Computed values

r2SCAN run on TiNb5Rh6 [Immm] finished: density of states at the Fermi level = 0.69 per eV per atom
r2SCAN run on MgZrCu₂ [P6₃/mmc, no. 194] finished: optical absorption per unit volume of a small spherical particle in water between 400 and 700 nm = 18 μm²/μm³, optical absorption per unit volume of a small spherical particle in water between 700 and 1350 nm = 7.2 μm²/μm³
r2SCAN run on Ca2PdSnO6 [P21/c] finished: occupation n_2p per O atom = 5.1, occupied O 2p band center relative to the valence band maximum = -2.44 eV
r2SCAN run on Ba₂Ag₂Zn₁₅ [R3̄m, no. 166] finished: nearest-neighbour spacing d(Zn–Zn) = 2.63 Å, distance between the nearest silver and zinc atoms = 2.82 Å, distance between the nearest barium and silver atoms = 3.22 Å
r2SCAN run on Zr₃Rh₅ [Cmmm, no. 65] finished: lightness (L*) = 77, a* coordinate in CIELAB color space = 2, CIE 1976 b* coordinate = 0.00, C* (CIELAB color) = 2
r2SCAN+rVV10 run on HfS₂ [R3̄m, no. 166] finished: occupation n_5d per Hf atom = 2.6, occupation n_3p per S atom = 4.6, occupied S 3p band center relative to the valence band maximum = -2.46 eV
r2SCAN run on Pd15GaBi4 [P4/mmm] finished: volume per atom = 16.7 Å³ per atom
r2SCAN + SOC run on Cs₃AgCr₂O₈ [P3̄m1, no. 164] finished: r2SCAN+SOC band gap = 2.83 eV
r2SCAN+rVV10 run on Dy₂CdS₄ [Fd3̄m, no. 227] finished: average net Bader charge per Dy atom = 1.97 e, average net Bader charge per Cd atom = 1.01 e, average net Bader charge per S atom = -1.24 e
r2SCAN run on LaCu₅Zn₇ [Imm2, no. 44] finished: average net Bader charge per La atom = 1.42 e, average net Bader charge per Cu atom = -0.28 e, average net Bader charge per Zn atom = -0.01 e
r2SCAN run on NbW₁₄Mo [Cmmm, no. 65] finished: ω_p = 6.89 eV, v_F,rms = 9.07 ×10⁵ m/s, figure of merit ρ_0λ = 10.0 ×10⁻¹⁶ Ω m², smallest principal plasma frequency = 6.83 eV, maximum plasma frequency = 6.97 eV, ρ_0λ along the best axis = 9.77 ×10⁻¹⁶ Ω m²
r2SCAN run on TiAgAuIn [I4̄m2, no. 119] finished: mean Bader atomic volume of titanium = 11.4 Å3, mean Bader atomic volume of silver = 19.5 Å3, mean Bader atomic volume of gold = 23.7 Å3, mean Bader atomic volume of indium = 17.7 Å3